First-principles data

Calculations on the homogeneous gas reaction in which SiCl(CH3)3 and Si2H6 swap ligands to yield SiHCl(CH3)2 and CH3SiH2SiH3 with PBE0-D3(BJ)//ωB97X-D3(BJ) (remark: not checked against measurements) yield a ΔH_r(T = 298 K) of 12.6 kJ mol⁻¹.
With PBEsol, we obtain for TiCr2 [Fd-3m] (r2SCAN structure) a Sharvin conductance per unit area through the (001) plane of 0.595 ×10¹⁵ S/m², a Sharvin conductance per unit area through the (110) plane of 0.604 ×10¹⁵ S/m² and a Sharvin conductance per unit area through the (111) plane of 0.599 ×10¹⁵ S/m².
Calculations on one Cd atom on free-standing monolayer h-BN with a four-atom hole (one N and its three neighbours) with r²SCAN+rVV10 (remark: this method missed its lab check) yield an E_b at the lowest-energy site, relative to the free atom (positive = bound) of 4.25 eV, a formation energy at the most stable site, referenced to bulk Cd of -2.92 eV and an energy at the global minimum site vs. adatom on the pristine sheet of -4.07 eV.
Calculations on Si–Ge bond oxidation in Si(GeH3)F2-GeH3 (SiGe model cluster) by aqueous HO2⁻ (alternative path (not the lowest found) via multi-step oxidation, 3 extra explicit waters, 1 M etchant) with r²SCAN-D4/SMD//B3LYP-D4 (remark: this method missed its lab check; rough, as a constrained structure stands in for a saddle; ωB97M-V's barriers for Ge and SiGe are far above those from measured etch rates) yield a largest free energy barrier at 25 °C measured from the reactants or any preceding minimum of 43.2 kJ mol⁻¹.
With DD-PBE0 on r²SCAN geometries, we obtain for interstitially incorporated Zn in amorphous AlN (net charge 0, mean of the cells) (remark: not checked against measurements; a learned potential made the glass; a lower path may be missing) an overall barrier to travel 10 Å from the most stable position of 2.94 eV.
Calculations on the initial uptake of MoO2Cl2 after the inhibitor (dimethylamino)trimethylsilane (100 Pa; a layer with a one-molecule gap in each cell wherever it stays) on bare Mo(110) versus AlN(0001), with NH2 on three in four of the top Al atoms and NH3 on the rest (precursor at 10 Pa) with transition-state theory on r²SCAN+rVV10 (no better than guessing on published processes) (remark: this method missed its lab check on sticking probabilities; first steps on ideal surfaces, not a film's selectivity; the limits are for a further step that takes 1 s or no time; this approach missed its lab check on selectivity; uptake on AlN is rough; uptake on Mo(110) may be too high) yield a lower limit of log10 r_uptake(Mo(110)) − log10 r_uptake(AlN) at 250 °C of 2.1, a lower limit of log10 r_uptake(Mo(110)) − log10 r_uptake(AlN) at 400 °C of 2.9, a lower limit of log10 r_uptake(Mo(110)) − log10 r_uptake(AlN) at 550 °C of 3.4, an upper bound on log10 of the uptake-rate ratio, Mo(110) to AlN, at 250 °C of 5.4, an upper bound on log10 of the uptake-rate ratio, Mo(110) to AlN, at 400 °C of 5.5 and an upper bound on log10 of the uptake-rate ratio, Mo(110) to AlN, at 550 °C of 5.5.
With r²SCAN+rVV10, we obtain for NMe3 adsorbed on dried amorphous SiO2, with strained, exposed Si and 1.4 free OH per nm² (adsorbed without dissociation, 0.69/nm²) (remark: one small patch, and a learned potential made the glass; the surface is metastable, as it has a lower form) a shortest N_ads–Si_surf bond distance of 1.95 Å, a largest change in d(C–N) from the free to the adsorbed molecule of 0.047 Å and a largest change in d(C–H) from the free to the adsorbed molecule of -0.015 Å.
With r²SCAN+rVV10 on r²SCAN geometries, we obtain for an extra Ga atom in hydrogenated amorphous silicon nitride (SiN:H) with 20% H (charge +1, mean over cells) (remark: not checked against measurements; the glass is a bond-switching model; a lower path may be missing; the guest binds to a flaw of the glass in some cells) an overall barrier to travel 10 Å from the most stable position of 2.18 eV.
Calculations on an ordered monolayer of the phosphonic acid C4H11O3P (R-PO(OH)2 → RPO3* + H2, R = butyl) on clean Cu(111) (Γ = 4.55 molecules nm⁻², 1/cell) with r²SCAN+rVV10 on rev-vdW-DF2 geometries (remark: this kind of calculation missed its lab check; such changes were mostly too negative) yield a work-function modification Δϕ due to the coating of -1.17 eV.
With PBE0-D3(BJ) on a saddle from the learned potential OrbMol-v2, we obtain for gas-phase silyl group transfer between IrCl(CO)3 and Si2H6 producing Ir(SiH3)(CO)3 and SiH3Cl (remark: not checked against measurements; DFT didn't confirm this saddle) an E_el(TS) − ΣE_el(isolated reactants) for the singlet path of 38.2 kJ mol⁻¹.
Calculations on interstitial F at the Σ3 (112)[1-10] symmetric tilt grain boundary in CsCl-type RuAl (1.15 solute atoms per nm²) with RPBE (remark: not checked against measurements) yield an E_seg (best site, relative to the matching site in bulk RuAl, negative if bound) of -1.28 eV.
With PBE0-D3(BJ)//ωB97X-D3(BJ), we obtain for the HfBr2⁺ + O + 2e⁻ channel in electron ionization of gaseous HfOBr2 (remark: not checked against measurements) a thermodynamic threshold energy at 0 K of 14.52 eV.